Task: estimate the r²SCAN+rVV10 result for triclinic C$_{12}$H$_{14}$Cl$_4$N$_4$O$_2$Pt [#2].
Answer: N 2p orbital occupancy per atom 3.5, centre of gravity of the occupied N 2p states with respect to the top of the valence band -6.52 eV, H 1s orbital occupancy per atom 0.6, centre of gravity of the occupied H 1s states with respect to the top of the valence band -7.32 eV, Cl 3p orbital occupancy per atom 5.5 and centre of gravity of the occupied Cl 3p states with respect to the top of the valence band -2.51 eV

Task: estimate the r2SCAN meta-GGA result for tetragonal La$_2$ZnGa$_{10}$ [#139].
Answer: La 5d orbital occupancy per atom 2.0, centroid of the occupied La 5d PDOS (E$_F$ = 0) -3.03 eV, La 4f orbital occupancy per atom 0.2, centroid of the occupied La 4f PDOS (E$_F$ = 0) -1.45 eV, Zn 3d orbital occupancy per atom 9.9 and centroid of the occupied Zn 3d PDOS (E$_F$ = 0) -8.24 eV

Task: estimate the r²SCAN+U result for triclinic Y$_4$CoCr$_3$O$_{12}$ [#2].
Answer: Y 4d orbital occupancy per atom 1.2, centre of gravity of the occupied Y 4d states with respect to the top of the valence band -3.80 eV, Co 3d orbital occupancy per atom 7.1, centre of gravity of the occupied Co 3d states with respect to the top of the valence band -3.22 eV, Cr 3d orbital occupancy per atom 4.1 and centre of gravity of the occupied Cr 3d states with respect to the top of the valence band -2.34 eV

Task: estimate the r²SCAN+rVV10 result for monoclinic Pd$_5$IrTe$_{12}$ [#12].
Answer: Te 5p orbital occupancy per atom 4.1 and centroid of the occupied Te 5p PDOS (E$_F$ = 0) -3.31 eV

Task: estimate the r²SCAN+rVV10 result for triclinic C$_{26}$H$_{22}$Bi$_2$Br$_6$S$_4$ [#2].
Answer: C 2p orbital occupancy per atom 3.1, Bi 6s orbital occupancy per atom 2.0, centre of gravity of the occupied Bi 6s states with respect to the top of the valence band -10.29 eV, Bi 6p orbital occupancy per atom 2.0, H 1s orbital occupancy per atom 0.7 and centre of gravity of the occupied H 1s states with respect to the top of the valence band -6.10 eV

Task: estimate the r²SCAN+rVV10 result for orthorhombic Bi$_3$SbS$_6$ [#36].
Answer: Bi 6s orbital occupancy per atom 2.0, centre of gravity of the occupied Bi 6s states with respect to the top of the valence band -10.27 eV, Bi 6p orbital occupancy per atom 2.1, Sb 5s orbital occupancy per atom 1.9, centre of gravity of the occupied Sb 5s states with respect to the top of the valence band -8.35 eV and Sb 5p orbital occupancy per atom 2.4

Q: What does r2SCAN meta-GGA give for tetragonal TiCo$_2$Pt [#123]?
A: The Ti 3d orbital occupancy per atom is 2.9, the centroid of the occupied Ti 3d PDOS (E$_F$ = 0) is -2.75 eV, the Co 3d orbital occupancy per atom is 7.8, the centroid of the occupied Co 3d PDOS (E$_F$ = 0) is -2.18 eV, the Pt 5d orbital occupancy per atom is 8.9 and the centroid of the occupied Pt 5d PDOS (E$_F$ = 0) is -4.33 eV.

Task: estimate the r²SCAN+U result for orthorhombic NiTeO$_4$ [#74].
Answer: Ni 3d orbital occupancy per atom 8.2, centre of gravity of the occupied Ni 3d states with respect to the top of the valence band -2.68 eV, Te 5s orbital occupancy per atom 0.8, centre of gravity of the occupied Te 5s states with respect to the top of the valence band -10.24 eV, Te 5p orbital occupancy per atom 1.3 and centre of gravity of the occupied Te 5p states with respect to the top of the valence band -6.16 eV

Task: estimate the r2SCAN meta-GGA result for orthorhombic Sc$_2$PtB$_6$ [#55].
Answer: Sc 3d orbital occupancy per atom 1.9, centroid of the occupied Sc 3d PDOS (E$_F$ = 0) -3.43 eV, Pt 5d orbital occupancy per atom 8.5, centroid of the occupied Pt 5d PDOS (E$_F$ = 0) -5.64 eV, B 2p orbital occupancy per atom 2.6 and centroid of the occupied B 2p PDOS (E$_F$ = 0) -5.17 eV

Q: What does r²SCAN+rVV10 give for trigonal Hg$_3$RuO$_2$F$_6$ [#164]?
A: The Hg 5d orbital occupancy per atom is 9.8, the centre of gravity of the occupied Hg 5d states with respect to the top of the valence band is -6.21 eV, the Ru 4d orbital occupancy per atom is 5.6, the centre of gravity of the occupied Ru 4d states with respect to the top of the valence band is -4.00 eV, the O 2p orbital occupancy per atom is 5.1 and the centre of gravity of the occupied O 2p states with respect to the top of the valence band is -4.25 eV.

Q: What does r2SCAN meta-GGA give for tetragonal Ti$_2$Ni$_2$Pt$_2$ZnAl [#115]?
A: The Zn 3d orbital occupancy per atom is 10, the centroid of the occupied Zn 3d PDOS (E$_F$ = 0) is -7.51 eV, the Al 3p orbital occupancy per atom is 2.6 and the centroid of the occupied Al 3p PDOS (E$_F$ = 0) is -4.07 eV.

Task: estimate the r2SCAN meta-GGA result for LaAgOS [P4/nmm].
Answer: Ag 4d orbital occupancy per atom 9.8, centre of gravity of the occupied Ag 4d states with respect to the top of the valence band -3.59 eV, La 5d orbital occupancy per atom 1.2, centre of gravity of the occupied La 5d states with respect to the top of the valence band -3.09 eV, La 4f orbital occupancy per atom 0.2 and centre of gravity of the occupied La 4f states with respect to the top of the valence band -2.21 eV

Task: estimate the r2SCAN meta-GGA result for trigonal Ba$_3$SrTa$_2$O$_9$ [#164].
Answer: Ba 5p orbital occupancy per atom 5.9, centre of gravity of the occupied Ba 5p states with respect to the top of the valence band -10.91 eV, Ta 5d orbital occupancy per atom 2.4, centre of gravity of the occupied Ta 5d states with respect to the top of the valence band -3.14 eV, O 2p orbital occupancy per atom 5.1 and centre of gravity of the occupied O 2p states with respect to the top of the valence band -1.70 eV

Q: What does r²SCAN+rVV10 give for C10H18N8NiO2 [P-1]?
A: The N 2p orbital occupancy per atom is 3.3, the centre of gravity of the occupied N 2p states with respect to the top of the valence band is -5.55 eV, the H 1s orbital occupancy per atom is 0.7 and the centre of gravity of the occupied H 1s states with respect to the top of the valence band is -6.17 eV.

Task: estimate the r2SCAN meta-GGA result for rhombohedral Nd$_2$Fe$_{17}$N$_3$ [#166].
Answer: Nd 5d orbital occupancy per atom 2.3, centroid of the occupied Nd 5d PDOS (E$_F$ = 0) -2.69 eV, Fe 3d orbital occupancy per atom 6.7, centroid of the occupied Fe 3d PDOS (E$_F$ = 0) -2.66 eV, N 2p orbital occupancy per atom 4.2 and centroid of the occupied N 2p PDOS (E$_F$ = 0) -5.29 eV

Q: What does r2SCAN meta-GGA give for monoclinic MoP$_4$ [#15]?
A: The Mo 4d orbital occupancy per atom is 5.6, the centroid of the occupied Mo 4d PDOS (E$_F$ = 0) is -3.01 eV, the P 3p orbital occupancy per atom is 3.3 and the centroid of the occupied P 3p PDOS (E$_F$ = 0) is -5.38 eV.

Q: What does r²SCAN+U give for monoclinic NiSeO$_3$·2H$_2$O [#14]?
A: The Ni 3d orbital occupancy per atom is 8.2, the centre of gravity of the occupied Ni 3d states with respect to the top of the valence band is -2.19 eV, the H 1s orbital occupancy per atom is 0.4, the centre of gravity of the occupied H 1s states with respect to the top of the valence band is -7.32 eV, the Se 4p orbital occupancy per atom is 2.1 and the centre of gravity of the occupied Se 4p states with respect to the top of the valence band is -4.63 eV.

Q: What does r2SCAN meta-GGA give for NiIr3Zn4 [I4/mmm]?
A: The Ni 3d orbital occupancy per atom is 9.0, the centroid of the occupied Ni 3d PDOS (E$_F$ = 0) is -1.41 eV, the Ir 5d orbital occupancy per atom is 8.5, the centroid of the occupied Ir 5d PDOS (E$_F$ = 0) is -2.39 eV, the Zn 3d orbital occupancy per atom is 9.9 and the centroid of the occupied Zn 3d PDOS (E$_F$ = 0) is -6.95 eV.

Task: estimate the r²SCAN+rVV10 result for Ba6Sb2AsBr3 [C2/m].
Answer: Ba 5p orbital occupancy per atom 6.0, centre of gravity of the occupied Ba 5p states with respect to the top of the valence band -13.21 eV, Sb 5s orbital occupancy per atom 1.8, centre of gravity of the occupied Sb 5s states with respect to the top of the valence band -7.25 eV, Sb 5p orbital occupancy per atom 5.0 and centre of gravity of the occupied Sb 5p states with respect to the top of the valence band -0.42 eV

Task: estimate the r2SCAN meta-GGA result for tetragonal MgCo$_2$Ga [#123].
Answer: Co 3d orbital occupancy per atom 8.0, centroid of the occupied Co 3d PDOS (E$_F$ = 0) -1.70 eV, Ga 4s orbital occupancy per atom 1.2, centroid of the occupied Ga 4s PDOS (E$_F$ = 0) -7.11 eV, Ga 4p orbital occupancy per atom 2.7 and centroid of the occupied Ga 4p PDOS (E$_F$ = 0) -3.74 eV

Task: estimate the r2SCAN meta-GGA result for cubic Zn$_3$B$_7$O$_{13}$Cl boracite.
Answer: Zn 3d orbital occupancy per atom 10, centre of gravity of the occupied Zn 3d states with respect to the top of the valence band -4.03 eV, B 2p orbital occupancy per atom 1.0, centre of gravity of the occupied B 2p states with respect to the top of the valence band -5.60 eV, O 2p orbital occupancy per atom 5.0 and centre of gravity of the occupied O 2p states with respect to the top of the valence band -3.41 eV

Task: estimate the r2SCAN meta-GGA result for monoclinic VNiPt$_3$ [#15].
Answer: V 3d orbital occupancy per atom 3.8, centroid of the occupied V 3d PDOS (E$_F$ = 0) -2.30 eV, Ni 3d orbital occupancy per atom 8.8, centroid of the occupied Ni 3d PDOS (E$_F$ = 0) -1.84 eV, Pt 5d orbital occupancy per atom 8.9 and centroid of the occupied Pt 5d PDOS (E$_F$ = 0) -3.89 eV

Task: estimate the r2SCAN meta-GGA result for trigonal Ba$_3$Pd$_4$Zn$_2$In$_2$ [#164].
Answer: Ba 5p orbital occupancy per atom 6.0, centroid of the occupied Ba 5p PDOS (E$_F$ = 0) -13.84 eV, Pd 4d orbital occupancy per atom 9.6, centroid of the occupied Pd 4d PDOS (E$_F$ = 0) -2.90 eV, Zn 3d orbital occupancy per atom 10 and centroid of the occupied Zn 3d PDOS (E$_F$ = 0) -7.40 eV

Q: What does r²SCAN+rVV10 give for triclinic C$_{18}$H$_{12}$O$_{14}$Yb$_2$ [#2]?
A: The C 2p orbital occupancy per atom is 2.5, the centre of gravity of the occupied C 2p states with respect to the top of the valence band is -4.62 eV, the O 2p orbital occupancy per atom is 4.7 and the centre of gravity of the occupied O 2p states with respect to the top of the valence band is -3.35 eV.